{"compound": "H abstraction from CH₃CH₂OH* forming CH₃CH₂O* and H* on Ru(0001) functionalized with 2.5 acac per nm²", "system": "1.59 nm² cell, acac: acetylacetonate", "method": "harmonic transition-state theory on r2SCAN+rVV10//rev-vdW-DF2", "remark": "the same calculation in rev-vdW-DF2 missed its lab check on clean surfaces' barriers; the barrier may be too high, as the path starts above the reactants' lowest state", "log10 of the forward rate constant in s⁻¹ (200 °C)": 4.9, "log10 of the forward rate constant in s⁻¹ (300 °C)": 6.4, "log10 of the forward rate constant in s⁻¹ (400 °C)": 7.5}
{"compound": "CO₂(ads) → CO(ads) + O(ads) on Mo(321) with a preadsorbed CO density of 9.0 nm⁻²", "system": "1.11 nm² cell", "method": "harmonic transition-state theory on optB88-vdW//rev-vdW-DF2", "remark": "the same calculation in rev-vdW-DF2 missed its lab check on clean surfaces' barriers; the layer rearranges into a higher form than its reference, and a lower one may exist; the layer has a lower arrangement that the search missed; the barrier may be far too high, as the path may not begin at the reactant's lowest pose; the search may have missed a lower arrangement of the layer", "log10 of the forward rate constant in s⁻¹ (200 °C)": 7.5, "log10 of the forward rate constant in s⁻¹ (300 °C)": 8.7, "log10 of the forward rate constant in s⁻¹ (400 °C)": 9.5}